DFT results

## amorphous phase of InGaZnO4 (3 K/ps quench), In atom (bonded to 6 O; 3.87 Å from the defect) at interstitial H (charge -1; as a hydroxyl; nearest metals Ga at 2.4 Å, Ga at 2.4 Å, Zn at 2.6 Å, Ga at 3.2 Å and Ga at 3.3 Å)
r²SCAN results
remark: such values missed their lab check, which had only other elements; a learned potential made the glass; it may ionize in a larger cell; metals trap two of the electrons, and in HSE06 such forms are almost never as stable as charge +1
¹¹⁵In nuclear quadrupole coupling constant (C_Q): -255 MHz
EFG tensor asymmetry: 0.28